First-principles data

r2SCAN gives LuCu2O4 (C2/c) (remark: without LO-TO splitting) a highest Γ-point phonon frequency of 662 1/cm. r2SCAN+U gives NaCrF4 (P21/c) a frequency of the highest phonon mode of 666 1/cm, a highest zone-center longitudinal optical phonon frequency of 666 1/cm, a phonon band center of 296 1/cm, a θD (from mean phonon frequency) of 567 K, a widest gap in the phonon density of states of 20 1/cm and a zero-point energy correction of 55.0 meV per atom. r2SCAN+U gives monoclinic BaMn(PO₄)₂ (C2/m) (for T = 600 K) a phonon frequency below which 50% of the heat is carried for a grain size of 100 nm of 148 1/cm and a phonon frequency below which 90% of the heat is carried for a grain size of 100 nm of 549 1/cm. r2SCAN gives M-type lutetium tantalate (for T = 600 K) a third-order force as a percentage of the second-order force for classical thermal displacements of 20, a percentage contribution of four-phonon processes to the scattering of heat-carrying phonons of 10 and a percent of lattice heat conduction due to interband phonon tunneling of 19.